r2SCAN run on C diffusion along the Σ11 (113)[1-10] symmetric tilt grain boundary in fcc Ir (remark: this method missed its lab check) finished: energy of the segregated solute minus that at its most stable site in bulk Ir = -0.56 eV